First-principles data

When one impact of a neutral 25 eV Cl atom on bare monoclinic HfO2(-111) slab (incident along the normal, aimed at a point 0.1 Å from the highest Hf atom, on a line that passes 1.69 Å from O at the top and 0.10 Å from Hf 0.9 Å below the top, slab at 0 K) is calculated with r2SCAN molecular dynamics (remark: not checked against measurements; one trajectory, not a mean), the kinetic energy of the reflected chlorine atom is 10.21 eV, the kinetic energy of reflected chlorine normalised to its impact energy (E/E0) is 40.8 %, the Cl reflection angle (from the surface normal) is 9 ° and the angle through which the reflected Cl projectile is deflected from its original direction is 171 °. When one impact of a neutral 5 eV Cl atom on monolayer of MoS2 (incident along the normal, on a line that passes 1.44 Å from S at the top and 1.89 Å from S at the top, slab at 0 K) is calculated with r2SCAN molecular dynamics (remark: not checked against measurements; one trajectory, not a mean), the kinetic energy of the reflected chlorine atom is 1.50 eV, the kinetic energy of reflected chlorine normalised to its impact energy (E/E0) is 30.1 %, the Cl reflection angle (from the surface normal) is 14 ° and the angle through which the reflected Cl projectile is deflected from its original direction is 166 °.